Simulation summary

formula & symmetry & method & inverse range of the screening [Å⁻¹] \\
\hline
sulvanite-type copper tantalum telluride & - & a fit to the RPA's screening (on r²SCAN's bands) & 1.24 \\
orthorhombic perovskite praseodymium indate & - & a fit to the RPA's screening (on r²SCAN's bands) & 1.39 \\
K$_2$Te$_3$ (potassium tritelluride) & Cmc2$_1$, orthorhombic & a fit to the RPA's screening (on r²SCAN's bands) & 1.07 \\
BeY$_2$O$_4$ & Pnma, orthorhombic & a fit to the RPA's screening (on r²SCAN's bands) & 1.40 \\